When a Ga atom (bonded to 5 O; to 4 O without the defect; 2.80 Å from the defect) at interstitial H (charge -1; as a hydroxyl; nearest metals Ga at 2.3 Å, Ga at 2.5 Å, Ga at 2.7 Å, Ga at 2.8 Å and Ga at 3.0 Å) in amorphous Ga2O3 is calculated with LAK on r2SCAN geometries (remark: such values missed their lab check; a learned potential made the glass; metals trap two of the electrons; includes a lasting rearrangement of the glass), the NQCC C_Q for Ga-71 is -21.8 MHz.
When a Ga atom (bonded to 5 O; to 4 O without the defect; 3.71 Å from the defect) at an O vacancy with one H 4.1 Å away (charge +1; as H on metal; the missing O was bonded to 2 Ga and 1 Zn; the metals nearest to the vacant site are Zn at 2.0 Å, Ga at 2.5 Å, Ga at 3.3 Å, In at 3.6 Å and In at 3.7 Å) in a-InGaZnO4 (low density, 4.75 g/cc) is calculated with LAK on r2SCAN geometries (remark: such values missed their lab check; a learned potential made the glass; includes a lasting rearrangement of the glass; the sign means little, as η is near 1), the NQCC C_Q for Ga-71 is -20.9 MHz.
We ran HSE06 on r2SCAN geometries on a Ga atom (neighbours O at 1.77, 1.80 and 1.82 Å; nearest metal Zn at 3.12 Å; 2.39 Å from the defect) at an O vacancy (charge +2; the missing O was bonded to 1 In, 1 Ga and 1 Zn; nearest metals Ga at 2.4 Å, Zn at 2.6 Å, In at 2.6 Å, Ga at 2.8 Å and Ga at 2.9 Å) in amorphous oxide with a metal composition of In:Ga:Zn = 1:4:1 (remark: such values missed their lab check; a learned potential made the glass) and found that its NQCC C_Q for Ga-71 is 64.6 MHz and its electric field gradient asymmetry parameter is 0.23.
When a Ga atom (bonded to 4 O; 2.87 Å from the defect) at an O vacancy (charge +2; the missing O was bonded to 3 Ga; nearest metals Ga at 2.1 Å, Ga at 2.6 Å, Ga at 2.7 Å, Ga at 2.9 Å and Ga at 3.8 Å) in a-GaZnO (Ga:Zn = 5:1) is calculated with LAK on r2SCAN geometries (remark: such values missed their lab check; a learned potential made the glass; includes a lasting rearrangement of the glass), the NQCC C_Q for Ga-71 is -17.0 MHz.
We ran r²SCAN on a Ga atom (neighbours O at 1.82, 1.83 and 1.88 Å; H at 1.67 Å; nearest metal Ga at 2.78 Å; 1.67 Å from the defect) at an O vacancy holding one H (charge -1; as H on metal; the missing O was bonded to 2 In and 2 Ga; nearest metals Ga at 1.7 Å, Ga at 1.9 Å, In at 2.9 Å, In at 3.4 Å and In at 3.4 Å) in amorphous oxide with a metal composition of In:Ga:Zn = 3:2:1 (remark: such values missed their lab check; a learned potential made the glass; it may ionize in a larger cell; metals trap two of the electrons, and in HSE06 such forms are almost never as stable as charge +1; includes a lasting rearrangement of the glass) and found that its NQCC C_Q for Ga-71 is -23.3 MHz and its electric field gradient asymmetry parameter is 0.60.
When a Ga atom (bonded to 5 O; 3.26 Å from the defect) at two interstitial H from a split H2 (charge 0; as one H on metal and a hydroxyl; the metals nearest to either H are Zn at 1.7 Å, Zn at 1.8 Å, Zn at 2.2 Å, In at 2.6 Å and In at 2.8 Å) in amorphous oxide with a metal composition of In:Ga:Zn = 2:1:3 is calculated with LAK on r2SCAN geometries (remark: such values missed their lab check; a learned potential made the glass), the NQCC C_Q for Ga-71 is -10.0 MHz.
We ran r2SCAN with semicore states on a Ga atom (bonded to 4 O at 1.80 to 1.91 Å) (the 2nd highest in coupling of 3 such) in amorphous In-Ga oxide (In:Ga = 1:2) (defect-free, quenched sample 7) (remark: such values missed their lab check; a learned potential made the glass) and found that its NQCC C_Q for Ga-71 is 17.0 MHz.
We ran r²SCAN on a Ga atom (bonded to 4 O; 3.81 Å from the defect) at an O vacancy (charge +2; the missing O was bonded to 3 Ga; nearest metals Ga at 2.0 Å, Ga at 2.2 Å, Ga at 2.3 Å, Ga at 3.2 Å and In at 3.5 Å) in a-InGaO (In:Ga = 1:1) (remark: such values missed their lab check; a learned potential made the glass) and found that its NQCC C_Q for Ga-71 is -10.6 MHz and its electric field gradient asymmetry parameter is 0.82.
When a Ga atom (bonded to 5 O; 3.75 Å from the defect) at an O vacancy (charge 0; the missing O was bonded to 4 Zn; nearest metals Zn at 1.4 Å, Zn at 1.4 Å, Zn at 1.7 Å, Zn at 3.1 Å and Zn at 3.4 Å) in a-GaZnO (Ga:Zn = 1:2) is calculated with LAK on r2SCAN geometries (remark: such values missed their lab check; a learned potential made the glass), the NQCC C_Q for Ga-71 is 21.9 MHz.
We ran r2SCAN with semicore states on a Ga atom (bonded to 4 O at 1.80 to 1.90 Å) (the higher in coupling of 2 such) in a-GaZnO (Ga:Zn = 2:1) (defect-free quenched configuration #6) (remark: such values missed their lab check; a learned potential made the glass) and found that its NQCC C_Q for Ga-71 is 26.3 MHz.
When a Ga atom (bonded to 5 O; 3.19 Å from the defect) at interstitial H (charge -1; as H on metal; nearest metals Ga at 1.5 Å, Zn at 2.3 Å, Ga at 3.1 Å, Ga at 3.2 Å and Ga at 3.2 Å) in amorphous oxide with a metal composition of In:Ga:Zn = 1:2:1 is calculated with HSE06 on r2SCAN geometries (remark: such values missed their lab check; a learned potential made the glass; usually not the lowest form at this charge; the sign means little, as η is near 1), the NQCC C_Q for Ga-71 is -10.3 MHz.
When a Ga atom (with a share of the trapped electrons; neighbours O at 1.87, 1.89 and 2.01 Å; nearest metal Zn at 2.66 Å; 1.46 Å from the defect) at an O vacancy with one H 2.3 Å away (charge -1; as H on metal; the missing O was bonded to 1 Ga and 3 Zn; the metals nearest to the vacant site are Ga at 1.5 Å, Zn at 1.7 Å, Zn at 1.7 Å, Zn at 2.6 Å and In at 3.4 Å) in amorphous In-Ga-Zn oxide (In:Ga:Zn = 1:3:6) is calculated with r²SCAN (remark: such values missed their lab check; a learned potential made the glass; metals trap two of the electrons, and in HSE06 such forms are almost never as stable as charge +1), the NQCC C_Q for Ga-71 is -20.5 MHz and the electric field gradient asymmetry parameter is 0.72.
We ran LAK on r2SCAN geometries on a Ga atom (bonded to 4 O; to 5 O without the defect; 3.87 Å from the defect) at an O vacancy (charge 0; the missing O was bonded to 2 In and 2 Ga; nearest metals In at 1.9 Å, Ga at 1.9 Å, Ga at 2.4 Å, In at 2.4 Å and In at 3.6 Å) in amorphous oxide with a metal composition of In:Ga:Zn = 2:3:1 (remark: such values missed their lab check; a learned potential made the glass) and found that its NQCC C_Q for Ga-71 is 28.6 MHz.
When a Ga atom (bonded to 3 O and 1 H; to 4 O without the defect; 1.75 Å from the defect) at an O vacancy holding one H (charge +1; as H on metal; the missing O was bonded to 3 Ga; nearest metals Ga at 1.9 Å, Ga at 2.2 Å, Ga at 2.5 Å, Ga at 3.4 Å and Ga at 3.4 Å) in a-InGaO (In:Ga = 1:5) is calculated with r²SCAN (remark: such values missed their lab check; a learned potential made the glass; includes a lasting rearrangement of the glass), the NQCC C_Q for Ga-71 is 24.1 MHz and the electric field gradient asymmetry parameter is 0.58.
When a Ga atom (bonded to 4 O; 3.90 Å from the defect) at interstitial H (charge +1; as a hydroxyl; nearest metals Ga at 2.5 Å, Ga at 2.5 Å, Ga at 3.3 Å, Zn at 3.4 Å and Ga at 3.5 Å) in amorphous In-Ga-Zn oxide (In:Ga:Zn = 1:3:2) is calculated with LAK on r2SCAN geometries (remark: such values missed their lab check; a learned potential made the glass; the sign means little, as η is near 1), the NQCC C_Q for Ga-71 is 20.2 MHz.
We ran r²SCAN on a Ga atom (bonded to 4 O; 3.16 Å from the defect) at an O vacancy holding two H (charge 0; as two H on metals; the missing O was bonded to 4 In; nearest metals In at 2.1 Å, In at 2.2 Å, In at 2.3 Å, In at 2.4 Å and Ga at 3.2 Å) in amorphous oxide with a metal composition of In:Ga:Zn = 4:1:1 (remark: such values missed their lab check; a learned potential made the glass) and found that its NQCC C_Q for Ga-71 is 7.0 MHz and its electric field gradient asymmetry parameter is 0.23.